Calculated properties

zinc-blende ScN in No. 216 by GGA-PBE (remark: doubtful) -> mean electron mass 0.84 electron masses
ScZnInO4 in R3m by LDA -> mean electron mass 0.25 electron masses